According to GGA-PBEsol, the (100) surface of YNbO4 (P21) (5.1 Å film) has a valence band maximum below the vacuum level of 6.8 eV.